First-principles data

* C3HfTa2 (space group I4/mmm): GGA-PBEsol average DOS within approximately ±0.2 eV of the Fermi level 0.287 states/eV per atom
* Cu3Ga (space group P63/mmc), (0001)-oriented surface, 8.5 Å thick layer: GGA-PBE average DOS within approximately ±0.2 eV of the Fermi level 0.363 states/eV per atom
* InNaPbPt (space group F-43m), (110)-oriented surface, 7.3 Å thick layer: DFT-LDA average DOS within approximately ±0.2 eV of the Fermi level 0.497 states/eV per atom
* anti-CdI2-type OTi2, (10-10)-oriented surface, 12.9 Å thick layer: PBEsol+U average DOS within approximately ±0.2 eV of the Fermi level 0.985 states/eV per atom
* MoReS2Te2 (space group Cm), two-dimensional (2D) nanosheet, layer count 2: PBE+rVV10L average DOS within approximately ±0.2 eV of the Fermi level 0.429 states/eV per atom
* MgN2Re (space group P63/mmc), (11-20)-oriented surface, 4.3 Å thick layer: r²SCAN average DOS within approximately ±0.2 eV of the Fermi level 0.429 states/eV per atom
* Al6Ni5Pd (space group C2/m), (001)-oriented surface, 18.4 Å thick layer: DFT-LDA average DOS within approximately ±0.2 eV of the Fermi level 0.441 states/eV per atom
* MnP-type GePt (space group Pnma), (001)-oriented surface, 9.1 Å thick layer: GGA-PBEsol average DOS within approximately ±0.2 eV of the Fermi level 0.457 states/eV per atom
* hcp Ru (space group P63/mmc): GGA-PBE average DOS within approximately ±0.2 eV of the Fermi level 0.844 states/eV per atom
* GeLaPt (space group I41md), (110)-oriented surface, 4.5 Å thick layer: GGA-PBE average DOS within approximately ±0.2 eV of the Fermi level 0.503 states/eV per atom
* Ni2Pt (space group P21/m), (010)-oriented surface, 4.0 Å thick layer: GGA-PBEsol average DOS within approximately ±0.2 eV of the Fermi level 1.889 states/eV per atom, spin polarization near E_F -80.71 %, maximum site-projected spin moment 0.910 Bohr magnetons
* LiPd2Sb (space group Fm-3m): WC average DOS within approximately ±0.2 eV of the Fermi level 0.404 states/eV per atom, avg. Fermi velocity v_F 8.003 10⁵ m/s